Q: What does GGA-PBEsol give for the (0001) SnO2 surface [P3221, No. 154] (6.4 Å film)?
A: The E_vac − E_CBM is 6.65 eV.
As measured, SnO2 (P42/mnm) has an electron affinity of 4.3 eV.

Q: What does GGA-PBE give for FeBC [P63mc, No. 186]?
A: The electronic DOS in a window of about ±0.2 eV centered on the Fermi energy is 0.407 states/eV per atom, the spin polarization ratio near the Fermi energy is -25.82 % and the highest spin moment of any atom is 2.552 μB.